Calculated properties

## Ba4Ti2PtO10 [Cmce, No. 64], substitutional Nb on the Ti site (Nb_Ti), 1/4 substitution
PBE results
cell length a: 5.845 Å
b-axis length: 13.39 Å
c: 13.58 Å
mean dopant-site bond length (CN = 5): 1.998 Å
ΔV/V (per-atom volumes): 2.012 %